Calculated properties

Within HSE06 on r2SCAN geometries, interstitial N at the C core of the vacancy-type Frank partial dislocation in silicon carbide (SiC) (P6$_3$mc) (4H, 1/4[0001] Burgers vector, ⟨11-20⟩ line, (0001) fault, lowest core configuration found, one defect per 12.3 Å of dislocation line) (remark: the same calculation in r2SCAN missed its lab check in Si; the clean core has a lower form, which was corrected for; the core shifts or is rebuilt, so it depends on the defects' spacing) is found to have a defect–dislocation interaction energy at E$_F$ = E$_g$/2 above the VBM, attraction counted as positive, charge +1 at the core and 0 in bulk of 4.20 eV, a binding energy to the dislocation in charge state +1 (positive = attractive) of 4.85 eV, a binding energy to the dislocation in charge state 0 (positive = attractive) of 4.00 eV and a binding energy to the dislocation in charge state -1 (positive = attractive) of 3.93 eV.